Relaxed structures from a DFT study of a Si dangling bond (backed by one Ge, one O and one Si) near the interface of HfO2/SiO2 on Si0.5Ge0.5(001) strained to Si

They can include metastable forms and reference structures, such as a clean host or a free molecule. Learned potentials proposed many of the starting structures, and made any amorphous part.

A reaction's end (FGe40H4Hf33O130Si82, net moment 1 μB), relaxed in r2SCAN:
290
Lattice="10.8885 0 0 0 10.8885 0 1.0953 -0.3708 38.3968" pbc="T T T"
O 2.824 2.726 0.004
O 8.292 8.099 0.062
Si 4.015 3.835 0.169
Si 9.437 9.248 0.173
Si 1.57 1.721 0.264
Si 1.905 6.996 0.311
Si 3.962 9.357 0.272
Si 7.475 1.792 0.434
Si 9.103 3.599 0.448
Si 7.201 6.933 0.358
Si 2.788 0.062 1.494
Si 5.625 2.722 1.544
Si 0.167 8.09 1.487
Ge 5.575 8.177 1.536
Si 8.451 0.024 1.585
Si 3.019 5.452 1.61
Ge 0.054 2.77 1.682
Si 8.289 5.383 1.699
Si 4.23 1.35 2.905
Ge 1.517 9.495 2.916
Ge 6.984 9.577 2.946
Ge 1.528 4.165 2.997
Si 9.73 6.761 2.968
Ge 9.731 1.296 3.121
Ge 6.904 4.06 3.076
Ge 4.3 6.811 3.059
Si 5.554 -0.001 4.348
Si 2.898 2.713 4.309
Si 8.354 8.15 4.306
Si 8.338 2.712 4.426
Si 0.147 5.463 4.427
Si 2.905 8.202 4.374
Ge 5.62 5.455 4.519
Ge 0.232 10.824 4.476
Ge 6.956 1.334 5.765
Ge 1.599 1.393 5.822
Ge 4.166 4.061 5.809
Si 9.697 4.074 5.805
Ge 1.549 6.824 5.772
Ge 7.047 6.858 5.844
Si 4.251 9.533 5.79
Ge 9.647 9.48 5.802
Si 2.936 0.001 7.206
Si 8.331 0.006 7.181
Ge 5.598 2.715 7.194
Si 11.036 2.715 7.198
Si 8.378 5.432 7.211
Si 2.883 5.479 7.203
Ge 11.051 8.145 7.223
Si 5.593 8.181 7.203
Si 9.675 1.35 8.574
Ge 4.25 1.367 8.645
Ge 1.534 4.098 8.582
Ge 6.979 4.098 8.609
Si 4.253 6.801 8.59
Ge 1.548 9.546 8.61
Ge 7.001 9.529 8.595
Ge 9.679 6.791 8.661
Ge 5.662 0.015 10.048
Si 10.984 -0.026 9.969
Si 8.328 2.689 9.976
Si 2.929 2.8 10
Si 5.578 5.442 9.998
Si 2.93 8.164 9.979
Si 8.341 8.19 10.04
Ge 11.067 5.428 10.069
Ge 1.53 1.362 11.241
Ge 9.608 4.059 11.415
Ge 6.955 6.8 11.394
Ge 1.578 6.851 11.434
Ge 4.283 9.507 11.416
Ge 7.024 1.386 11.507
Si 4.283 4.11 11.454
Si 9.669 9.537 11.451
Si 2.909 0.081 12.649
Ge 11.033 2.634 12.71
Si 2.964 5.509 12.826
Si 8.288 5.462 12.821
Si 11.043 8.188 12.808
Si 8.327 -0.054 12.921
Si 5.609 2.744 12.882
Ge 5.655 8.166 12.914
Ge 1.539 4.072 14.017
Ge 1.602 9.608 14.048
Si 4.231 1.31 14.157
Si 9.681 6.82 14.164
Ge 9.733 1.285 14.264
Ge 6.952 4.12 14.319
Ge 4.194 6.875 14.384
Ge 7.02 9.521 14.479
Si 10.889 5.223 15.348
Si 2.631 2.513 15.372
Si 0.536 0.196 15.526
Si 8.694 2.982 15.495
Si 3.256 8.79 15.535
Si 5.042 10.438 15.518
Si 5.834 5.774 15.658
Si 8.252 7.833 15.769
O 1.557 1.407 15.93
O 9.807 4.112 15.956
O 7.047 6.78 16.085
H 0.752 5.874 16.443
O 3.1 3.31 16.714
O 8.167 2.221 16.839
H 5.28 0.032 16.91
O 11.206 10.282 16.942
O 2.495 8.688 17.016
O 5.124 5.425 17.079
O 8.947 8.066 17.251
Si 1.296 9.377 17.887
Si 7.884 2.737 18.344
Si 2.622 3.372 18.26
O 6.507 3.582 18.261
O 10.056 5.909 18.327
O 1.099 3.976 18.375
Si 5.329 4.664 18.477
Si 9.811 7.499 18.514
O 11.245 8.244 18.558
O 9.265 3.467 18.827
O 2.705 1.885 18.867
O 3.843 4.199 18.968
Si 10.541 4.491 18.967
O 1.979 10.254 19.064
O 7.48 1.511 19.29
O 5.945 5.603 19.646
Si 2.099 0.775 19.855
O 9.029 7.756 19.946
O 0.606 1.318 20.223
O 6.71 10.091 20.313
O 10.777 4.739 20.539
Si 7.573 0.567 20.581
O 9.17 0.285 20.769
Si 6.425 5.211 21.145
O 2.973 0.619 21.202
Si 10.429 1.065 21.385
O 7.875 4.558 21.399
Si 9.24 8.016 21.539
Hf 6.044 8.823 21.644
O 5.333 4.172 21.785
O 6.428 6.684 21.849
O 10.416 8.975 21.898
O 7.118 1.242 21.969
O 3.307 5.784 22
Hf 9.765 4.495 22.149
O 10.07 2.446 22.234
O 4.191 8.261 22.216
O 9.367 6.606 22.396
O 7.906 8.597 22.379
O 2.889 3.175 22.505
Si 3.935 4.39 22.533
O 1.595 7.718 22.483
O 11.085 0.308 22.663
Si 3.06 7.211 22.703
O 5.437 10.307 22.9
Hf 3.187 1.063 23.114
Hf 0.734 9.261 23.445
O 11.336 4.844 23.472
O 2.625 9.984 23.614
Hf 7.631 6.667 23.661
Hf 6.621 0.885 23.854
O 4.943 1.99 23.903
O 1.633 1.842 24.068
O 3.887 4.626 24.191
O 6.516 5.04 24.154
Hf 10.479 1.572 24.286
O 8.452 2.014 24.334
O 8.906 4.898 24.279
O 3.394 7.236 24.378
O 5.928 7.649 24.369
Hf 1.886 3.859 24.504
Hf 4.484 9.225 24.451
O 11.508 7.861 24.987
Hf 10.479 6.063 25.061
O 8.782 7.485 25.111
O 10.681 10.634 25.057
O 6.27 10.184 25.21
Hf 7.55 3.64 25.341
Hf 5.086 5.958 25.317
O 3.762 0.368 25.38
O 11.044 3.109 25.588
O 1.429 5.514 25.794
O 6.624 1.708 25.867
Hf 4.583 2.238 26.036
O 2.759 3.047 26.236
O 5.633 4.045 26.268
Hf 2.203 7.353 26.339
O 3.763 8.808 26.356
O 6.749 6.31 26.653
O 3.81 6.062 26.844
O 8.661 9.801 26.845
O 9.84 6.033 26.938
Hf 6.885 -0.199 27.065
Hf 8.357 7.614 27.106
Hf 10.578 10.462 27.112
O 1.504 0.814 27.173
O 8.041 3.796 27.234
O 1.328 9.156 27.193
Hf 3.069 10.512 27.226
O 9.969 1.492 27.356
Hf 0.989 2.756 27.492
O 4.728 0.944 27.674
O 6.545 8.862 27.86
Hf 6.557 4.956 28.223
O 1.993 6.946 28.396
O 10.017 7.972 28.363
O 7.31 1.175 28.507
O 10.433 3.954 28.53
Hf 8.923 2.535 28.699
O 2.28 3.851 28.659
O 4.943 3.732 28.805
Hf 3.432 5.523 28.832
O 8.071 6.204 28.877
Hf 10.005 5.891 29.095
O 5.278 6.45 29.178
O 2.822 9.751 29.192
O 10.668 10.37 29.192
Hf 0.875 8.544 29.309
Hf 5.643 1.924 29.522
O 0.969 1.911 29.659
O 7.339 3.495 29.73
Hf 5.846 8.386 29.686
O 5.46 10.533 29.974
O 3.765 1.553 30.208
Hf 2.391 3.017 30.53
O 11.136 6.964 30.451
O 9.323 1.91 30.593
O 2.939 5.202 30.726
O 7.47 8.259 30.653
Hf 3.649 10.432 30.829
Hf 10.938 0.525 30.903
O 9.571 4.701 31.066
O 4.489 8.52 31.209
O 0.952 9.397 31.21
O 5.89 2.511 31.562
Hf 7.972 3.246 31.723
O 1.962 0.925 31.908
O 1.099 3.739 31.973
Si 7.788 8.404 32.233
Si 10.613 4.54 32.283
O 3.556 3.439 32.378
O 7.087 4.905 32.415
O 9.236 7.835 32.52
Hf 11.239 7.914 32.496
O 9.923 0.105 32.592
O 7.517 9.939 32.637
Si 4.859 2.62 32.83
Hf 2.556 5.253 32.788
O 2.415 7.277 32.76
O 7.844 1.701 32.94
O 3.185 9.856 32.933
O 11.272 5.846 32.954
O 6.562 7.557 32.997
Si 8.45 0.244 33.243
O 4.268 1.136 33.175
Hf 4.236 8.014 33.165
Si 2.758 0.486 33.287
O 4.759 5.976 33.349
O 9.794 3.598 33.367
Si 6.412 5.93 33.426
O 5.457 3.316 34.179
O 11.192 8.747 34.302
O 1.941 0.765 34.616
O 2.434 5.145 34.77
O 7.209 5.847 34.84
O 8.307 0.071 34.864
Si 10 3.433 35.033
O 3.416 7.524 35.343
O 11.521 2.867 35.383
O 3.499 2.521 35.646
O 8.793 2.522 35.561
O 9.673 4.921 35.565
O 9.238 7.48 35.589
Si 1.969 1.936 35.748
Si 5.127 2.784 35.703
Si 10.733 8.143 35.713
O 6.218 1.565 35.834
Si 8.51 6.047 35.799
Si 2.334 6.308 35.849
Si 7.829 1.239 35.873
O 11.761 6.931 36.057
H 3.82 7.982 36.097
O 5.439 3.784 36.959
O 10.839 9.192 36.976
O 1.872 1.231 37.205
O 2.745 5.784 37.321
O 7.91 5.921 37.301
F 5.652 9.552 37.287
O 8.176 0.781 37.371
H 10.67 3.652 37.511
O 3.955 7.874 38.152

A reaction's end (FGe40H4Hf33O130Si82, net moment 1 μB), relaxed in r2SCAN:
290
Lattice="10.8885 0 0 0 10.8885 0 1.0953 -0.3708 38.3968" pbc="T T T"
O 2.814 2.706 0.022
O 8.276 8.08 0.078
Si 4.007 3.812 0.164
Si 9.429 9.222 0.169
Si 3.982 9.363 0.222
Si 1.559 1.696 0.261
Si 1.906 6.982 0.291
Si 7.464 1.768 0.421
Si 9.09 3.579 0.443
Si 7.178 6.917 0.356
Si 2.782 0.034 1.485
Si 5.619 2.698 1.54
Si 0.165 8.067 1.481
Ge 5.554 8.164 1.536
Si 8.442 0.004 1.58
Si 3.012 5.438 1.601
Ge 10.93 2.75 1.678
Si 8.274 5.364 1.693
Si 4.221 1.323 2.899
Ge 1.508 9.475 2.91
Ge 6.972 9.56 2.94
Ge 1.517 4.148 2.986
Si 9.721 6.738 2.96
Ge 9.719 1.277 3.118
Ge 6.895 4.037 3.072
Ge 4.287 6.787 3.062
Si 5.549 -0.019 4.348
Si 2.886 2.692 4.302
Si 8.343 8.129 4.301
Si 8.328 2.692 4.428
Si 0.141 5.444 4.422
Si 2.894 8.183 4.375
Ge 5.611 5.429 4.517
Ge 0.219 10.802 4.471
Ge 6.946 1.315 5.767
Ge 1.587 1.371 5.815
Ge 4.155 4.038 5.808
Si 9.692 4.055 5.803
Ge 1.539 6.804 5.773
Ge 7.037 6.834 5.838
Si 4.245 9.514 5.789
Ge 9.636 9.459 5.8
Si 2.927 -0.015 7.204
Si 8.322 -0.013 7.183
Ge 5.589 2.696 7.195
Si 11.033 2.696 7.197
Si 8.371 5.415 7.209
Si 2.874 5.461 7.203
Ge 11.043 8.127 7.223
Si 5.59 8.161 7.202
Ge 4.243 1.346 8.646
Si 9.671 1.33 8.575
Ge 1.528 4.078 8.583
Ge 6.972 4.079 8.608
Si 4.248 6.78 8.59
Ge 1.54 9.527 8.61
Ge 6.995 9.508 8.596
Ge 9.673 6.771 8.661
Ge 5.656 -0.004 10.048
Si 10.981 -0.043 9.972
Si 8.322 2.67 9.977
Si 2.924 2.781 10.003
Si 5.576 5.425 10
Si 2.924 8.146 9.98
Si 8.336 8.17 10.043
Ge 11.061 5.409 10.07
Ge 1.526 1.344 11.244
Ge 9.603 4.04 11.417
Ge 1.573 6.831 11.433
Ge 6.951 6.781 11.398
Ge 4.277 9.489 11.417
Ge 7.018 1.366 11.506
Si 4.28 4.092 11.455
Si 9.666 9.518 11.452
Si 2.906 0.063 12.652
Ge 11.029 2.617 12.713
Si 8.284 5.443 12.826
Si 2.96 5.492 12.827
Si 11.042 8.169 12.81
Si 8.323 -0.071 12.922
Si 5.608 2.726 12.884
Ge 5.65 8.149 12.917
Ge 1.536 4.054 14.018
Ge 1.6 9.59 14.05
Si 4.228 1.293 14.159
Si 9.679 6.801 14.166
Ge 9.729 1.266 14.266
Ge 6.949 4.101 14.324
Ge 4.191 6.857 14.387
Ge 7.017 9.502 14.481
Si 2.629 2.496 15.376
Si 10.887 5.206 15.352
Si 0.533 0.177 15.527
Si 8.691 2.962 15.5
Si 3.253 8.774 15.538
Si 5.041 10.421 15.521
Si 5.83 5.755 15.662
Si 8.251 7.815 15.772
O 1.555 1.389 15.925
O 9.805 4.093 15.952
O 7.046 6.761 16.08
H 0.753 5.857 16.444
O 3.095 3.294 16.715
O 8.165 2.2 16.842
H 5.28 0.016 16.911
O 11.202 10.264 16.942
O 2.493 8.675 17.017
O 5.117 5.414 17.082
O 8.946 8.049 17.25
Si 1.293 9.361 17.892
O 6.505 3.57 18.247
Si 7.88 2.721 18.347
Si 2.617 3.356 18.264
O 10.052 5.891 18.323
O 1.095 3.962 18.375
Si 5.327 4.649 18.48
Si 9.808 7.481 18.517
O 11.244 8.224 18.554
O 9.262 3.45 18.823
O 2.701 1.868 18.866
O 3.841 4.183 18.967
Si 10.537 4.476 18.972
O 1.975 10.241 19.064
O 7.467 1.501 19.294
O 5.946 5.586 19.645
Si 2.096 0.761 19.861
O 9.025 7.741 19.944
O 0.603 1.304 20.224
O 6.706 10.076 20.313
O 10.774 4.726 20.54
Si 7.568 0.552 20.584
O 9.167 0.275 20.758
Si 6.425 5.199 21.148
O 2.972 0.603 21.204
Si 10.424 1.052 21.386
O 7.874 4.542 21.394
Si 9.238 8.003 21.539
Hf 6.041 8.812 21.651
O 5.332 4.161 21.785
O 6.43 6.673 21.845
O 10.417 8.961 21.886
O 7.119 1.224 21.973
O 3.303 5.77 21.996
O 10.066 2.434 22.232
Hf 9.761 4.482 22.156
O 4.186 8.246 22.201
O 9.363 6.594 22.394
O 7.907 8.588 22.38
O 2.89 3.16 22.504
Si 3.933 4.378 22.533
O 1.591 7.704 22.478
O 11.075 0.294 22.663
Si 3.057 7.199 22.698
O 5.431 10.297 22.903
Hf 3.188 1.05 23.12
Hf 0.73 9.246 23.442
O 11.335 4.831 23.47
O 2.62 9.969 23.611
Hf 7.631 6.659 23.664
Hf 6.619 0.871 23.861
O 4.943 1.979 23.905
O 1.629 1.827 24.064
O 3.884 4.616 24.189
O 6.515 5.032 24.151
Hf 10.475 1.559 24.29
O 8.449 2.003 24.333
O 8.904 4.885 24.276
O 3.394 7.226 24.372
O 5.925 7.64 24.362
Hf 1.884 3.845 24.505
Hf 4.479 9.215 24.453
O 11.503 7.845 24.983
Hf 10.475 6.048 25.067
O 8.779 7.471 25.117
O 10.674 10.618 25.053
O 6.267 10.17 25.213
Hf 7.544 3.628 25.341
Hf 5.085 5.947 25.315
O 3.759 0.354 25.374
O 11.042 3.097 25.587
O 1.428 5.501 25.791
O 6.622 1.695 25.868
Hf 4.582 2.225 26.039
O 2.758 3.033 26.234
O 5.628 4.032 26.262
Hf 2.2 7.341 26.335
O 3.759 8.795 26.352
O 6.744 6.297 26.655
O 3.809 6.052 26.839
O 9.84 6.019 26.942
O 8.654 9.783 26.851
Hf 6.875 -0.22 27.074
Hf 8.352 7.6 27.116
Hf 10.571 10.45 27.11
O 1.502 0.8 27.169
O 8.035 3.785 27.232
O 1.323 9.144 27.188
Hf 3.065 10.497 27.226
O 9.962 1.48 27.346
Hf 0.988 2.743 27.498
O 4.725 0.926 27.67
O 6.531 8.846 27.87
Hf 6.554 4.947 28.229
O 1.991 6.933 28.387
O 10.014 7.955 28.367
O 7.306 1.16 28.507
O 10.428 3.942 28.53
Hf 8.917 2.523 28.692
O 2.279 3.84 28.656
O 4.943 3.718 28.804
Hf 3.431 5.512 28.827
O 8.073 6.184 28.88
Hf 10.009 5.879 29.102
O 5.275 6.442 29.186
O 2.836 9.722 29.187
O 10.664 10.36 29.181
Hf 0.876 8.534 29.301
Hf 5.639 1.905 29.526
O 0.965 1.905 29.645
O 7.339 3.485 29.73
Hf 5.84 8.382 29.71
O 5.453 10.524 29.972
O 3.758 1.54 30.206
O 11.156 6.954 30.447
Hf 2.387 3.011 30.534
O 9.32 1.898 30.586
O 7.5 8.271 30.614
O 2.934 5.193 30.716
Hf 3.639 10.418 30.833
Hf 10.935 0.521 30.894
O 9.577 4.699 31.076
O 0.958 9.402 31.191
O 4.522 8.539 31.272
O 5.899 2.472 31.562
Hf 7.979 3.233 31.721
O 1.939 0.956 31.898
O 1.108 3.74 31.975
Si 7.823 8.4 32.198
Si 10.628 4.543 32.289
O 3.579 3.448 32.361
O 7.063 4.87 32.417
O 9.28 7.849 32.482
Hf 11.281 7.913 32.49
O 9.949 0.112 32.601
O 7.551 9.934 32.603
O 2.459 7.285 32.734
Si 4.859 2.599 32.821
Hf 2.592 5.278 32.781
O 7.863 1.696 32.947
O 6.617 7.528 32.94
O 3.099 9.856 32.905
O 11.29 5.852 32.953
Si 8.466 0.234 33.235
O 4.243 1.123 33.159
Si 2.726 0.492 33.274
O 4.756 6.022 33.344
Hf 4.265 8.101 33.27
O 9.803 3.602 33.374
Si 6.412 5.937 33.401
O 5.448 3.29 34.178
O 11.213 8.702 34.317
O 1.915 0.773 34.608
F 5.12 9.188 34.62
O 2.404 5.107 34.763
O 7.183 5.838 34.831
O 8.314 0.052 34.857
Si 9.989 3.427 35.036
O 3.318 7.486 35.344
O 11.508 2.868 35.407
O 8.788 2.505 35.564
O 9.64 4.909 35.576
O 9.208 7.472 35.585
Si 1.956 1.931 35.749
O 3.492 2.503 35.657
Si 5.121 2.758 35.697
Si 10.715 8.102 35.715
O 6.215 1.544 35.838
Si 8.479 6.039 35.792
Si 7.826 1.218 35.859
Si 2.28 6.257 35.852
O 11.7 6.861 36.087
H 3.742 7.968 36.071
O 5.432 3.758 36.959
O 10.83 9.159 36.976
O 1.862 1.216 37.205
O 2.72 5.746 37.325
O 7.879 5.918 37.299
O 8.166 0.754 37.362
H 10.66 3.636 37.51
O 3.948 7.862 38.129

A reaction's end (FGe40H4Hf33O130Si82, net moment 1 μB), relaxed in r2SCAN:
290
Lattice="10.8885 0 0 0 10.8885 0 1.0953 -0.3708 38.3968" pbc="T T T"
O 2.842 2.748 0.01
O 8.315 8.102 0.058
Si 9.449 9.265 0.142
Si 4.028 3.863 0.161
Si 1.948 7.087 0.247
Si 1.608 1.721 0.273
Si 7.476 1.81 0.426
Si 9.123 3.605 0.436
Si 7.252 6.912 0.361
Si 5.634 2.751 1.546
Si 0.183 8.116 1.455
Ge 5.6 8.21 1.47
Si 8.466 0.047 1.565
Si 2.785 0.108 1.566
Si 3.012 5.504 1.561
Ge 0.074 2.782 1.682
Si 8.335 5.38 1.717
Si 4.232 1.391 2.917
Ge 1.515 9.52 2.902
Ge 6.981 9.611 2.909
Ge 1.544 4.205 2.973
Si 9.756 6.795 2.957
Ge 4.298 6.866 3.001
Ge 9.733 1.32 3.115
Ge 6.911 4.086 3.076
Si 5.564 0.03 4.34
Si 2.906 2.766 4.314
Si 8.352 8.18 4.284
Si 8.339 2.735 4.43
Si 0.165 5.493 4.419
Si 2.906 8.232 4.36
Ge 0.232 -0.04 4.473
Ge 5.614 5.509 4.482
Ge 1.603 1.423 5.807
Ge 6.962 1.353 5.766
Ge 4.178 4.115 5.804
Si 9.709 4.101 5.795
Ge 1.565 6.849 5.768
Ge 7.049 6.884 5.824
Ge 9.644 9.507 5.794
Si 4.258 9.559 5.777
Si 2.94 0.03 7.195
Si 8.334 0.028 7.186
Ge 5.603 2.748 7.182
Si 11.046 2.74 7.194
Si 2.891 5.514 7.211
Si 8.381 5.459 7.197
Si 5.602 8.206 7.194
Ge 11.055 8.169 7.211
Ge 4.255 1.394 8.634
Si 9.684 1.372 8.573
Ge 1.543 4.121 8.579
Ge 6.987 4.121 8.603
Si 4.264 6.83 8.593
Ge 7.005 9.549 8.595
Ge 1.552 9.57 8.602
Ge 9.685 6.812 8.65
Ge 5.663 0.038 10.041
Si 10.993 -0.005 9.969
Si 8.333 2.71 9.975
Si 2.935 2.82 9.999
Si 5.588 5.464 9.998
Si 2.933 8.189 9.979
Si 8.347 8.208 10.038
Ge 11.07 5.448 10.063
Ge 1.537 1.382 11.241
Ge 9.614 4.078 11.415
Ge 6.964 6.817 11.396
Ge 1.582 6.867 11.429
Ge 4.287 9.53 11.415
Si 9.676 9.553 11.448
Ge 7.027 1.402 11.502
Si 4.29 4.129 11.452
Si 2.913 0.099 12.651
Ge 11.038 2.651 12.712
Si 2.966 5.524 12.824
Si 8.294 5.476 12.825
Si 11.048 8.2 12.807
Si 8.329 -0.038 12.918
Si 5.614 2.759 12.882
Ge 5.659 8.183 12.913
Ge 1.544 4.085 14.021
Ge 1.608 9.619 14.044
Si 4.236 1.324 14.159
Si 9.687 6.83 14.169
Ge 9.737 1.297 14.262
Ge 6.958 4.13 14.321
Ge 4.199 6.886 14.382
Ge 7.024 9.533 14.481
Si 2.632 2.52 15.377
Si 10.891 5.232 15.356
Si 0.537 0.2 15.523
Si 8.695 2.987 15.502
Si 3.258 8.8 15.534
Si 5.046 10.45 15.52
Si 5.835 5.779 15.66
Si 8.253 7.841 15.773
O 1.558 1.411 15.925
O 9.809 4.118 15.957
O 7.045 6.79 16.081
H 0.754 5.881 16.451
O 3.095 3.308 16.723
O 8.164 2.219 16.84
H 5.284 0.044 16.912
O 11.204 10.282 16.936
O 2.491 8.689 17.009
O 5.125 5.424 17.079
O 8.946 8.067 17.254
Si 1.293 9.376 17.884
Si 7.873 2.727 18.349
Si 2.612 3.37 18.27
O 6.491 3.564 18.254
O 10.052 5.904 18.329
O 1.088 3.971 18.377
Si 5.323 4.656 18.477
Si 9.808 7.495 18.518
O 11.242 8.242 18.553
O 9.252 3.464 18.825
O 2.696 1.886 18.883
O 3.834 4.203 18.968
Si 10.53 4.485 18.973
O 1.979 10.253 19.056
O 7.472 1.502 19.298
O 5.947 5.588 19.645
Si 2.093 0.766 19.864
O 9.023 7.746 19.947
O 0.596 1.296 20.231
O 6.695 10.075 20.315
O 10.766 4.725 20.544
Si 7.56 0.55 20.587
O 9.158 0.265 20.766
Si 6.417 5.191 21.147
O 2.967 0.597 21.208
Si 10.416 1.041 21.391
O 7.865 4.533 21.398
Si 9.228 7.995 21.544
Hf 6.032 8.804 21.649
O 5.321 4.152 21.779
O 6.42 6.664 21.85
O 10.407 8.95 21.9
O 7.107 1.215 21.98
O 3.292 5.759 21.995
O 10.057 2.422 22.237
Hf 9.753 4.47 22.155
O 4.18 8.234 22.21
O 9.352 6.583 22.396
O 7.895 8.579 22.382
O 2.883 3.146 22.507
Si 3.924 4.367 22.53
O 1.583 7.694 22.482
O 11.064 0.279 22.669
Si 3.048 7.186 22.701
O 5.424 10.281 22.91
Hf 3.182 1.036 23.124
Hf 0.723 9.232 23.45
O 11.326 4.817 23.474
O 2.614 9.957 23.616
Hf 7.62 6.643 23.666
Hf 6.611 0.852 23.87
O 4.936 1.961 23.919
O 1.619 1.812 24.064
O 6.506 5.014 24.149
O 3.873 4.605 24.186
Hf 10.465 1.538 24.294
O 8.44 1.983 24.339
O 8.895 4.869 24.277
O 3.382 7.211 24.376
O 5.915 7.622 24.37
Hf 1.878 3.827 24.504
Hf 4.47 9.197 24.459
O 11.497 7.828 24.988
Hf 10.465 6.032 25.066
O 8.769 7.456 25.118
O 10.668 10.599 25.065
O 6.253 10.149 25.225
Hf 7.537 3.61 25.342
Hf 5.076 5.927 25.315
O 3.749 0.335 25.387
O 11.032 3.075 25.589
O 1.416 5.48 25.796
O 6.615 1.673 25.879
Hf 4.577 2.199 26.056
O 2.75 3.008 26.228
O 5.622 4.013 26.258
Hf 2.191 7.316 26.34
O 3.751 8.772 26.361
O 6.737 6.27 26.651
O 3.795 6.025 26.838
O 9.825 5.993 26.939
O 8.637 9.769 26.853
Hf 6.851 -0.249 27.091
Hf 8.334 7.585 27.115
Hf 10.556 10.417 27.12
O 1.49 0.773 27.177
O 8.032 3.755 27.234
O 1.315 9.116 27.199
Hf 3.054 10.471 27.237
O 9.959 1.45 27.361
Hf 0.974 2.712 27.487
O 4.727 0.883 27.682
O 6.535 8.809 27.888
Hf 6.544 4.911 28.22
O 1.978 6.9 28.4
O 10.006 7.942 28.352
O 7.303 1.129 28.52
O 10.425 3.91 28.53
O 2.277 3.789 28.647
Hf 8.912 2.492 28.707
O 4.941 3.658 28.777
Hf 3.412 5.47 28.822
O 8.056 6.169 28.876
Hf 9.989 5.851 29.082
O 5.26 6.38 29.175
O 2.804 9.715 29.198
O 10.656 10.331 29.203
Hf 0.867 8.508 29.31
Hf 5.635 1.876 29.533
O 0.963 1.862 29.673
O 7.334 3.466 29.732
Hf 5.807 8.317 29.721
O 5.45 10.474 29.986
O 3.767 1.499 30.225
O 11.103 6.931 30.443
Hf 2.396 2.963 30.526
O 9.315 1.876 30.6
O 2.947 5.108 30.71
O 7.417 8.185 30.707
Hf 3.648 10.354 30.847
Hf 10.935 0.486 30.914
O 9.569 4.663 31.06
O 4.444 8.459 31.217
O 0.948 9.355 31.219
O 5.882 2.504 31.565
Hf 7.962 3.238 31.725
O 1.981 0.851 31.929
O 1.091 3.683 31.97
Si 10.611 4.494 32.274
Si 7.746 8.387 32.276
O 3.532 3.373 32.4
O 7.106 4.918 32.411
O 9.209 7.828 32.536
Hf 11.199 7.859 32.475
O 9.913 0.087 32.603
O 2.431 7.204 32.584
O 7.496 9.936 32.64
Si 4.864 2.596 32.841
Hf 2.545 5.178 32.788
O 7.831 1.693 32.948
O 11.268 5.801 32.946
O 3.251 9.83 33.017
O 6.54 7.574 33.098
Si 8.438 0.236 33.245
O 4.296 1.111 33.212
Si 2.785 0.465 33.314
O 4.758 5.935 33.287
Hf 4.095 7.943 33.289
O 9.796 3.557 33.363
Si 6.411 5.922 33.438
O 5.465 3.318 34.175
O 11.218 8.702 34.27
O 1.961 0.755 34.636
O 2.461 5.202 34.752
O 7.224 5.801 34.846
O 8.293 0.061 34.869
Si 10.017 3.417 35.028
O 3.417 7.633 35.136
O 11.537 2.855 35.385
O 9.703 4.908 35.541
O 8.811 2.509 35.571
O 9.275 7.451 35.587
O 3.51 2.531 35.652
Si 5.136 2.795 35.701
Si 10.77 8.126 35.703
O 6.219 1.565 35.831
Si 1.985 1.933 35.76
Si 8.533 6.024 35.795
Si 2.459 6.46 35.764
Si 7.831 1.241 35.871
O 11.839 6.97 36.076
F 6.033 7.898 36.739
O 10.826 9.211 36.945
O 5.463 3.792 36.953
O 1.899 1.233 37.221
O 2.918 5.916 37.229
O 7.992 5.857 37.317
O 8.155 0.781 37.376
H 10.683 3.682 37.505
H 5.414 10.058 37.599
Si 5.417 8.645 38.023
O 3.917 8.061 38.257
